Calculated properties

Task: estimate the DFT-LDA result for GeGaSbS₄ (space group R3m) (remark: doubtful).
Answer: electronic density of states near the Fermi level (within about 0.2 eV) 0.162 states/eV per atom

Task: estimate the GGA-PBEsol result for Sr2CuO3 (space group Immm) (+1.5% biaxial strain in the (001) plane, other dimensions held).
Answer: electronic density of states near the Fermi level (within about 0.2 eV) 0.117 states/eV per atom, E(ε) − E(0) 4.091 meV atom⁻¹ and average in-plane stress (tensile positive) 3.235 GPa

Q: What does GGA-PBE give for BaNi2GaSi (space group I4mm)?
A: The electronic density of states near the Fermi level (within about 0.2 eV) is 0.501 states/eV per atom.

Task: estimate the GGA-PBEsol result for GeSb2Te4 (space group R-3m).
Answer: electronic density of states near the Fermi level (within about 0.2 eV) 0.323 states/eV per atom